First-principles data

Task: estimate the PBEsol result for Si: silicon with 2 C and 1 F added, structure 683583.
Answer: energy relative to the starting structure -1.62 eV